| Formula | System | Theory | Remark | Result |
|---|---|---|---|---|
| a-InGaZnO4 model prepared by cooling at 270 K/ps | Zn atom (neighbours O at 1.79, 1.84 and 2.07 Å; nearest metal In at 2.94 Å; 2.11 Å from the defect) at an O vacancy (charge +2; the missing O was bonded to 1 In, 1 Ga and 1 Zn; nearest metals Zn at 2.1 Å, In at 2.5 Å, Ga at 3.0 Å, Ga at 3.1 Å and Ga at 3.5 Å) | r²SCAN ΔSCF | not checked against measurements; a learned potential made the glass; without the cell's charged background, about 0.2 eV higher per unit of positive charge | ΔE_B(Zn 2p) with respect to the pristine-film Zn average 0.91 eV |
| non-crystalline SiO2 carrying 4.1 OH per nm² of surface | C atom (in a molecule with no bond to the surface; bonded to 2 O and C) of intact adsorbed EtCOOH, adsorbed at an areal density of 0.69/nm² | PBEsol ΔSCF on r²SCAN+rVV10 geometries | not checked against measurements; one small patch, and a learned potential made the glass; the surface is metastable, as it has a lower form | core-level C 1s binding-energy shift (relative to C bonded to 2 O and C in gaseous EtCOOH) -0.48 eV |
| hcp Co | Li_Co | RPBE | this method missed its lab check | formation energy relative to the unstrained crystal at -1.5% hydrostatic volume strain 6 meV; formation energy relative to the unstrained crystal at +1.5% hydrostatic volume strain -11 meV; ΔE_f at -2% biaxial strain in the (001) plane -23 meV; ΔE_f at +2% biaxial strain in the (001) plane -26 meV; strain-induced shift in formation energy, uniaxial stress along [100], ε = -1% -3 meV; strain-induced shift in formation energy, uniaxial stress along [100], ε = +1% -3 meV |
| H-covered Si(110) | reaction SnCl2(g) + H* → SnHCl2* (insertion in a surface bond) at a surface Si atom, 1.25 nm² cell | transition-state theory on r²SCAN+rVV10 | not checked against measurements | log10 of the gas-surface reaction rate per available site (s⁻¹) at a reactant partial pressure of 1 Torr and 400 °C -7.0; log10 of the gas-surface reaction rate per available site (s⁻¹) at a reactant partial pressure of 1 Torr and 600 °C -5.0; log10 of the gas-surface reaction rate per available site (s⁻¹) at a reactant partial pressure of 1 Torr and 800 °C -3.7; log10 of the gas-surface reaction rate per available site (s⁻¹) at a reactant partial pressure of 1 Torr and 1000 °C -2.8; log10(k/s⁻¹) from the adsorbed state at 400 °C 0.4; log10(k/s⁻¹) from the adsorbed state at 600 °C 3.2 |